Computed values

transition-state theory on HSE06-D3(BJ)//r²SCAN+rVV10 predicts that the reaction O-H* + Ru(EtCp)2 → O-Ru(EtCp)* + EtCpH (Ru(EtCp)2 = bis(ethylcyclopentadienyl)ruthenium) at a full inhibitor layer of tris(dimethylamino)(methyl)silane (bound by SiMe(NMe2)3 + H* → SiC5H15N2* + C2H7N; 1.4 per nm²), less one molecule per cell, on a-SiO2 with a surface OH coverage of 4.1 per nm² (1.45 nm² slab cell, gas phase at 10 Pa) (remark: not checked against measurements; one patch of a glass that a learned potential made; the slab has a lower form; with estimated vibrations) has a lg(k_des/s⁻¹) for gaseous product desorption, T = 250 °C of 2.0 and a lg of the reactive collision probability at the surface at 250 °C of -16.0.